When SbNiS3 (C2/m) (at 1.5 GPa) is calculated with LDA, the electronic density of states near the Fermi level (within about 0.2 eV) is 0.483 states/eV per atom.
We ran r²SCAN+D3(BJ) on trigonal In2TeSe (P3m1, No. 156) and found that its reciprocal of the direction-averaged inverse hole effective mass is 0.178 m0, its Voigt–Reuss–Hill shear modulus is 13.97 GPa, its E_VRH is 35.17 GPa, its single-crystal elastic constant C11 is 62.05 GPa and its single-crystal elastic constant C12 is 20.08 GPa.
We ran MEAM (force field) on SiC (R-3m) (+0.8% uniaxial strain along [11-20]) and found that its ΔE vs. the undeformed cell is 0.740 meV/atom and its uniaxial stress σ (positive in tension) is 3.011 GPa.
When rhombohedral Zr3NbC4 (R-3m, No. 166) ((0001) plane strained biaxially by +2%) is calculated with SevenNet-0 (machine-learned potential), the ΔE vs. the undeformed cell is 12.98 meV/atom and the avg. in-plane stress (+ = tension) is 8.081 GPa.
When 1T-titanium diselenide (P-3m1, No. 164) ((0001) plane strained biaxially by -3.6%) is calculated with LDA, the electronic density of states near the Fermi level (within about 0.2 eV) is 0.351 states/eV per atom, the mean carrier speed at the Fermi energy is 5.189 10⁵ m/s, the ΔE vs. the undeformed cell is 26.56 meV/atom and the avg. in-plane stress (+ = tension) is -5.947 GPa.
We ran EAM (force field) on orthorhombic NiAg2Al5 (Pmm2, No. 25) (remark: doubtful: it relaxed to a cell whose proportions differ from the given one's by over 8%) and found that its volume is 16 Å^3/atom.
We ran r2SCAN on monoclinic copper thiophosphate (Pm, No. 6) ((001)-plane biaxial strain: +1.6%, cell clamped out of plane) and found that its average nearest-neighbor distance is 2.187 Å, its minimum distance from Cu to its nearest neighbors is 2.231 Å and its first-shell Cu bond distance (max.) is 2.399 Å.
We ran LDA on orthorhombic MoW (Cmmm, No. 65) (cell parameters taken from TiW) and found that its electronic density of states near the Fermi level (within about 0.2 eV) is 0.554 states/eV per atom and its mean carrier speed at the Fermi energy is 7.404 10⁵ m/s.